Computed values

Compound & Case & Method & Remark & Quadrupole coupling C_Q of ¹⁷O [MHz] \\
\hline
In-Ga-O in the amorphous phase (In:Ga at. ratio 1:5) & O atom (bonded to 1 In and 2 Ga at 1.84 to 2.12 Å), defect-free, quenched sample 7 & LAK on r2SCAN geometries & such values missed their lab check; a learned potential made the glass & 3.36 \\